Calculated properties

Calculations on Ge6Si3P4S12 in No. 215 with r²SCAN yield a total magnetic moment per atom of 0.0 Bohr magnetons per atom.

With r2SCAN+rVV10, we obtain for Zn2SnSiAs4 in No. 82 a total magnetic moment per atom of 0.0 Bohr magnetons per atom.

With r²SCAN, we obtain for Ti4Ag4C3 in No. 166 a total magnetic moment per atom of 0.0 Bohr magnetons per atom.

With HSE, we obtain for Ra3TeO6 in No. 2 a total magnetic moment per atom of 0.0 Bohr magnetons per atom.